- Pt5Al3 (Pbam), Ag substituting for Pt (next to 5 Al and 7 Pt), 1 in 20: PET-OMat-S (machine-learned potential) substitutional energy 1.16 eV